DFT results

SevenNet-l3i5 (machine-learned potential) gives MgNi6Ga8 (R-3) a bulk modulus of 111 GPa.
SG4 predicts that Be1 Ge1 Mg1 P4 Pb1 (I-4) has a bulk modulus of 71 GPa.